[RPA@r2SCAN] cubic MgTaPt2 (space group Fm-3m) (remark: doubtful: it includes the strain energy of another functional's geometry): enthalpy of formation = -0.6 eV atom⁻¹
[SevenNet-0 (machine-learned potential)] tetragonal Ca4Ti3O10 (space group I4/mmm): enthalpy of formation = -3.1 eV atom⁻¹; vs experimental value: Ca4Ti3O10 (Pbca): formation enthalpy -5664.7 kJ/mol (298 K)
[MACE-MPA-0 (machine-learned potential)] VMnGaC (space group P63mc): enthalpy of formation = -0.3 eV atom⁻¹
[r2SCAN+rVV10] trigonal V2RhS4Se2 (space group P3m1): enthalpy of formation = -0.8 eV atom⁻¹
[DFT-r2SCAN] tetragonal Ag2CuPbSe4 (space group I-4): enthalpy of formation = -0.2 eV atom⁻¹
[vdW-DF] monoclinic PtSnSe3 (space group C2/m) (remark: doubtful: it includes the strain energy of another functional's geometry): enthalpy of formation = -0.2 eV atom⁻¹
[MACE-MPA-0 (machine-learned potential)] tetragonal Pt2NiPdGe2 (space group P-4m2): enthalpy of formation = -0.4 eV atom⁻¹
[DFT-PBEsol] rhombohedral Pb3HgS2Se2 (space group R3m): enthalpy of formation = -0.3 eV atom⁻¹
[r2SCAN+D3(BJ)] C6H10BrNPbS2 (space group P-1): enthalpy of formation = -0.3 eV atom⁻¹
[PET-OMat-S (machine-learned potential)] monoclinic TiAl5TaCr2 (space group Cm): enthalpy of formation = -0.1 eV atom⁻¹
[MACE-MPA-0 (machine-learned potential)] hexagonal Mn6GaGe (space group P-6m2): enthalpy of formation = -0.1 eV atom⁻¹
[DFT-PBE] Nb2Co3Pb (space group P63/mmc): enthalpy of formation = 0.2 eV atom⁻¹
[DFT-r2SCAN] monoclinic Sr2Mg2ZnAu3In4 (space group Cm): enthalpy of formation = -0.5 eV atom⁻¹
[PET-OMat-S (machine-learned potential)] monoclinic Ba3Cd2P4 (space group C2/m): enthalpy of formation = -0.7 eV atom⁻¹
[MS-PBEl] orthorhombic Bi2SbTe4 (space group Imma) (remark: doubtful: it includes the strain energy of another functional's geometry): enthalpy of formation = -0.1 eV atom⁻¹
[DFT-HSE06] trigonal Sn4TiSSe9 (space group P3m1) (remark: doubtful: it includes the strain energy of another functional's geometry): enthalpy of formation = -0.5 eV atom⁻¹
[DFT (LDA)] orthorhombic BaAg2Pd (space group Cmcm) (remark: doubtful: it includes the strain energy of another functional's geometry): enthalpy of formation = -0.3 eV atom⁻¹
[DFT (LDA)] trigonal YLuAl2O6 (space group P-3m1) (remark: doubtful: it includes the strain energy of another functional's geometry): enthalpy of formation = -3.6 eV atom⁻¹
[PET-OMat-S (machine-learned potential)] hexagonal SiSn (space group P63mc): enthalpy of formation = 0.2 eV atom⁻¹
[SCAN] monoclinic ZrWSn2S8 (space group C2/m) (remark: doubtful: it includes the strain energy of another functional's geometry): enthalpy of formation = -0.7 eV atom⁻¹
[RPA@r2SCAN] monoclinic Co2Hf3Ge4 (space group C2/m) (remark: doubtful: it includes the strain energy of another functional's geometry): enthalpy of formation = -0.5 eV atom⁻¹
[DFT-PBEsol] cubic Pb2HfNbO6 (space group Fm-3m): enthalpy of formation = -2.3 eV atom⁻¹
[PET-MAD-S 1.6 (machine-learned potential)] tetragonal BaPt2As (space group I-42d) (remark: doubtful): enthalpy of formation = -0.9 eV atom⁻¹
[PET-OMat-S (machine-learned potential)] tetragonal Sc2InAlN4 (space group P4mm): enthalpy of formation = -1.1 eV atom⁻¹
[DFT-r2SCAN] ZrCo2P2 (space group I4/mmm): enthalpy of formation = -0.9 eV atom⁻¹
[DFT-r2SCAN] tetragonal AlHfTaO6 (space group P42nm): enthalpy of formation = -3.4 eV atom⁻¹
[DFT-r2SCAN] tetragonal FeNi4Zn2Sn (space group P4/mmm) (remark: not the ground state; doubtful): enthalpy of formation = -0.1 eV atom⁻¹
[PET-OMat-S (machine-learned potential)] SrPdIrAl5 (space group Imm2): enthalpy of formation = -0.6 eV atom⁻¹
[DFT-PBEsol] trigonal Pb5ZnSe3Te3 (space group P3m1): enthalpy of formation = -0.4 eV atom⁻¹
[DFT-r2SCAN] Mg3Cd2ZnS6 (space group P-4m2): enthalpy of formation = -1.2 eV atom⁻¹
[SOGGA] triclinic AgAu3O4 (space group P-1), P-1-ordered, unlike-pair fraction 46% (remark: doubtful: it includes the strain energy of another functional's geometry): enthalpy of formation = -0.1 eV atom⁻¹
[RPA@r2SCAN] H3PS4 (space group Cm): enthalpy of formation = -0.2 eV atom⁻¹